Simulation summary

Q: What does r²SCAN give for Ta₀.₉Nb₀.₁O₂.₅ glass (remark: a learned potential made the glass)?
A: The static k value is 18.566.

Q: What does r²SCAN give for silicon magnesium oxynitride glass (Mg/(Si+Mg) = 0.42, N/(N+O) = 0.41) (remark: a learned potential made the glass)?
A: The static k value is 8.988.

Task: estimate the r²SCAN result for Hf₀.₆₇Mg₀.₃₃O₁.₆₇ glass (remark: a learned potential made the glass).
Answer: static k value 16.291

Q: What does r²SCAN give for Zn₀.₄₁In₀.₃₂Si₀.₂₇O₁.₄₃ glass (remark: a learned potential made the glass)?
A: The static k value is 10.887.

Q: What does r²SCAN give for Zr₀.₉₁La₀.₀₉O₁.₉₆ glass (remark: a learned potential made the glass)?
A: The static k value is 24.188.

Q: What does r²SCAN give for As₀.₁₃P₀.₀₉Se₀.₇₈ glass (remark: a learned potential made the glass)?
A: The static k value is 9.575.

Task: estimate the r²SCAN result for Al₀.₅₅B₀.₃₇Zr₀.₀₈O₁.₅₄ glass (remark: a learned potential made the glass).
Answer: static k value 7.863

Q: What does r²SCAN give for amorphous Ta44Ge40Hf16 oxide (remark: a learned potential made the glass)?
A: The static k value is 12.227.

Task: estimate the r²SCAN result for Ge₀.₀₅Se₀.₈₁S₀.₁₄ glass (remark: a learned potential made the glass).
Answer: static k value 8.200

Q: What does r²SCAN give for silicon aluminum boron oxynitride glass (Al/(Si+Al+B) = 0.17, B/(Si+Al+B) = 0.17, N/(N+O) = 0.54) (remark: a learned potential made the glass)?
A: The static k value is 6.907.

Task: estimate the r²SCAN result for Sn₀.₇₂Hf₀.₂₈O₂ glass (remark: a learned potential made the glass).
Answer: static k value 16.615

Q: What does r²SCAN give for Al₀.₄₉Ca₀.₂₁Ge₀.₁₆Si₀.₁₄O₁.₅₄₅ glass (remark: a learned potential made the glass)?
A: The static k value is 8.311.